Task: estimate the r²SCAN result for Tl$_5$CeS$_4$ [C2/m].
Answer: highest magnetic moment on any atom 0.94 μB, saturation magnetic polarisation J$_s$ 0.00 T and ferromagnetic stabilization energy relative to the lowest competing magnetic order -1 meV per magnetic atom

Q: What does r²SCAN give for Ca$_2$CdP$_2$(001) [Cmc2$_1$] (remark: may be polar)?
A: The surface energy γ is 0.8 J/m^2.